First-principles data

Q: What does HSE give for a (100)-oriented surface of Cs2HgSnTe4 (I-42m) (4.5 Å slab)?
A: The ⟨dNN⟩ is 3.049 Å, the film thickness measured between the outermost atomic centers is 2.852 Å and the separation of the closest pair of atoms is 2.772 Å.

Task: estimate the GGA-PBEsol result for a (110)-oriented surface of VIrAl2 (Fm-3m) (8.5 Å slab).
Answer: ⟨dNN⟩ 2.582 Å, film thickness measured between the outermost atomic centers 6.593 Å and separation of the closest pair of atoms 2.529 Å

Task: estimate the r²SCAN result for a (101)-oriented surface of Rh2Pt (I4/mmm) (10.5 Å slab).
Answer: ⟨dNN⟩ 2.610 Å, film thickness measured between the outermost atomic centers 9.348 Å and separation of the closest pair of atoms 2.564 Å

Task: estimate the r²SCAN result for the (001) surface of Al5Se8 (F-43m) (5.2 Å film).
Answer: ⟨dNN⟩ 2.430 Å, film thickness measured between the outermost atomic centers 3.023 Å and separation of the closest pair of atoms 2.413 Å